Calculated properties

orthorhombic CdZnSn$_{4}$O$_{10}$ (space group Amm2), (010) in-plane biaxial strain of -2%; DFT (r2SCAN); energy relative to the unstrained cell: 9.184 meV/atom; mean in-plane stress, positive in tension: -5.270 GPa
K3Ta2NbO9 (space group P4/mmm), +6.75% shear strain between [100] and [001]; SevenNet-l3i5 (machine-learned potential); energy relative to the unstrained cell: 15.90 meV/atom; shear stress: 5.770 GPa
B3 aluminum antimonide, +0.8% [110] uniaxial strain; DFT (PBE); energy relative to the unstrained cell: 0.389 meV/atom; uniaxial stress, positive in tension: 0.602 GPa
rhombohedral ZrSn$_{3}$S$_{8}$ (space group R-3m), (0001) in-plane biaxial strain of -0.75%; PET-OMat-S+D3(BJ) (machine-learned potential); energy relative to the unstrained cell: 0.807 meV/atom; mean in-plane stress, positive in tension: -0.769 GPa
beta-cristobalite silica (space group I-42d), (001) in-plane biaxial strain of +1%; PW91; energy relative to the unstrained cell: 0.282 meV/atom; mean in-plane stress, positive in tension: 0.465 GPa
orthorhombic ordered Si$_{0.5}$Ge$_{0.5}$ (space group Pmma), (100) in-plane biaxial strain of -2%; rSCAN; energy relative to the unstrained cell: 11.05 meV/atom; mean in-plane stress, positive in tension: -4.203 GPa
Al4 S2 Se1 Te1 (space group P3m1, trigonal), +1% biaxial strain in the (0001) plane; SevenNet-l3i5+D3(BJ) (machine-learned potential); energy relative to the unstrained cell: 1.484 meV/atom; mean in-plane stress, positive in tension: 0.949 GPa
orthorhombic ordered Cd$_{0.5}$Hg$_{0.5}$S (space group Pmm2), (100) in-plane biaxial strain of -1%; DFT (PBE); energy relative to the unstrained cell: 1.510 meV/atom; mean in-plane stress, positive in tension: -0.812 GPa
tetragonal ordered GaP$_{0.75}$As$_{0.25}$ (space group P-4m2), (001) in-plane biaxial strain of -0.8%; GFN1-xTB (tight binding); energy relative to the unstrained cell: 0.948 meV/atom; mean in-plane stress, positive in tension: -0.837 GPa
alpha-beryllium chloride (space group Ibam), +3% [001] uniaxial strain; PET-OMAD-S+D3(BJ) (machine-learned potential); energy relative to the unstrained cell: 4.149 meV/atom; uniaxial stress, positive in tension: 2.130 GPa
rhombohedral GeSnSSe (space group R3m), (0001) in-plane biaxial strain of +2%; DFT (PBE) (remark: doubtful: it includes the strain energy of another functional's geometry); energy relative to the unstrained cell: -3.836 meV/atom
B2 W$_{0.5}$Mo$_{0.5}$, +1.5% biaxial strain in (001), no Poisson relaxation; PET-MAD-S 1.6 (machine-learned potential); energy relative to the unstrained cell: 11.29 meV/atom; mean in-plane stress, positive in tension: 7.604 GPa
rhombohedral zinc silicon nitride (ZnSiN$_{2}$) (space group R3m), (0001) in-plane biaxial strain of +1.6%; PBE+D2; energy relative to the unstrained cell: 5.943 meV/atom; mean in-plane stress, positive in tension: 6.086 GPa
hexagonal LuPtSn (space group P-62m), (0001) in-plane biaxial strain of +3%; PET-MAD-S 1.6 (machine-learned potential); energy relative to the unstrained cell: 15.06 meV/atom; mean in-plane stress, positive in tension: 3.705 GPa
rhombohedral ScNbC$_{2}$ (space group R-3m), (11-20) in-plane biaxial strain of -1%; PET-OMat-S (machine-learned potential); energy relative to the unstrained cell: 3.648 meV/atom; mean in-plane stress, positive in tension: -4.968 GPa
cubic NiSc (space group Pm-3m), (001) in-plane biaxial strain of -3%; MACE-MPA-0 (machine-learned potential); energy relative to the unstrained cell: 17.77 meV/atom; mean in-plane stress, positive in tension: -5.887 GPa
orthorhombic Hf$_{2}$ZrTaO$_{8}$ (space group Pmm2), (001) in-plane biaxial strain of +0.5%; MACE-MPA-0 (machine-learned potential); energy relative to the unstrained cell: 0.990 meV/atom; mean in-plane stress, positive in tension: 2.809 GPa
YFe3 (space group R-3m), -2% biaxial strain in the (0001) plane; PET-OMat-S (machine-learned potential); energy relative to the unstrained cell: 5.995 meV/atom; mean in-plane stress, positive in tension: -3.209 GPa
rock-salt RbCl (space group Fm-3m), +1.5% biaxial strain in the (001) plane; DFT (PBE); energy relative to the unstrained cell: 1.729 meV/atom; mean in-plane stress, positive in tension: 0.469 GPa
monoclinic ZrTi$_{2}$GeO$_{8}$ (space group P2), ε = +3% along [010], all other strain components zero; PET-OMat-S (machine-learned potential); energy relative to the unstrained cell: 8.558 meV/atom; uniaxial stress, positive in tension: 7.306 GPa
double perovskite MgLa$_{2}$TiO$_{6}$, shear strain of +0.75% between the [010] and [100] directions; PET-OMat-S (machine-learned potential); energy relative to the unstrained cell: 0.154 meV/atom; shear stress: 0.545 GPa
tetragonal InGa$_{2}$N$_{3}$ (space group I-4m2), ε = +2% along [001], all other strain components zero; GFN1-xTB (tight binding); energy relative to the unstrained cell: 2.287 meV/atom; uniaxial stress, positive in tension: 2.551 GPa
monoclinic ordered W$_{0.5}$Mo$_{0.5}$O$_{3}$ (space group P2$_{1}$), -0.75% [010] uniaxial strain; DFT (PBEsol); energy relative to the unstrained cell: 0.096 meV/atom; uniaxial stress, positive in tension: -0.471 GPa
trigonal tellurium, (10-10) in-plane biaxial strain of +1.5%; r2SCAN+rVV10; energy relative to the unstrained cell: 2.364 meV/atom; mean in-plane stress, positive in tension: 0.738 GPa